Calculated properties

Calculations on an In atom (neighbours O at 2.11, 2.11, 2.18, 2.24, 2.25 and 2.32 Å; nearest metal Zn at 2.93 Å; 4.83 Å from the defect) at an O vacancy (charge +1; the missing O was bonded to 1 Ga and 2 Zn; nearest metals Ga at 1.7 Å, Zn at 2.1 Å, Zn at 2.4 Å, Ga at 3.2 Å and Ga at 3.4 Å) in amorphous InGaZnO4 (a-InGaZnO4) with r2SCAN (remark: not checked against measurements; a learned potential made the glass; it may ionize in a larger cell; this method's Ga and In couplings were 30 to 70% too small in two measured radicals; the isotropic part lacks core polarization; this form is never the stable one in HSE06) yield an isotropic part of the ¹¹⁵In hyperfine tensor of 270 MHz, a principal hyperfine parameter Aii of ¹¹⁵In (smallest in magnitude) of 264 MHz, a ¹¹⁵In A-tensor principal value (middle by absolute value) of 265 MHz and a ¹¹⁵In hyperfine interaction along the principal axis of strongest coupling of 280 MHz.